First-principles data

[r2SCAN meta-GGA] CdTe, V_Te-mediated P_Te diffusion, path: the lowest for long-range travel, charge +1 (remark: not checked against measurements): migration barrier at a hydrostatic volume change of -1.5% = 1.662 eV, migration barrier at a hydrostatic volume change of +1.5% = 1.869 eV, migration barrier at -2% biaxial strain in the (001) plane in the most favourable orientation = 1.418 eV, migration barrier at +2% biaxial strain in the (001) plane in the most favourable orientation = 1.723 eV, migration barrier at -1% strain under uniaxial stress along [110] in the most favourable orientation = 1.673 eV, migration barrier at +1% strain under uniaxial stress along [110] in the most favourable orientation = 1.756 eV
[RPBE] C diffusion along the coincidence interface of Mo(110) with bcc Ta(110), matched at 9:8 surface cells, rotated by 19.5°, Ta strained by 1.1% and 1.1% (remark: the same calculation in r2SCAN missed its lab check; an idealized interface; metastable, as the host can rebuild around the defect; the defect probably lies lower away from the interface; an atom of the conductor has entered the other material): activation energy including any defect formation (along [-111]) = 1.30 eV, activation energy including any defect formation (along [1-12]) = 1.30 eV, activation energy in the easiest direction minus the bulk's = 0.06 eV, activation energy in the easiest direction minus the bulk's, plus the segregation energy = -1.09 eV
[r2SCAN-D4//ωB97X-D3(BJ)] gas-phase ligand-exchange reaction TaH2Br3 + SiH4 → TaH3Br2 + SiH3Br (remark: not checked against measurements; the saddle lies below the separated products): activation enthalpy at 298 K (from separated reactants, singlet path) = 80.2 kJ/mol
[r2SCAN+rVV10] α-cristobalite SiO2(101) with 4.9 single silanols per nm², band of the O-H stretch of weakly hydrogen-bonded OH bonded to Si (3 modes per cell) at the reacting site before the step La-O-H* + HfCl4 → La-O-HfCl3* + HCl (earlier: LaCp3 binds at O-H and loses Cp as CpH, then H2O replaces the grafted group's Cp with OH, releasing CpH (twice)), 1.6 nm² cell (remark: such values missed their lab check in r2SCAN+rVV10; other bonds also changed, which the equation doesn't show): harmonic wavenumber (intensity-weighted mean) = 3760 cm-1, harmonic wavenumber with D in place of H = 2739 cm-1